Within r2SCAN, ZnSrF₅ (C2/c) is found to have an energy of formation of -2.85 eV/atom. SbTaO₄ (I4₁/a) was studied in LDA (remark: doubtful: it includes the strain energy of another functional's geometry), where its energy of formation equals -2.45 eV/atom.